Simulation summary

Calculations on Ga on Si's site next to Mg on Si's site in 4H-SiC (P63mc) (4H polytype, charge -1, spin 1, on the hexagonal site of Si and the quasi-cubic site of Si, about C1 symmetry, nucleus: Si with 4 C at 1.81 to 1.89 Å, 1.81 Å from the atom with the most spin) with HSE (remark: the ground state is unsure; the isotropic part lacks core polarization) yield an A_iso(²⁹Si) of 16.6 MHz and an anisotropic ²⁹Si hyperfine constant b (A∥ = a + 2b) of -0.39 MHz.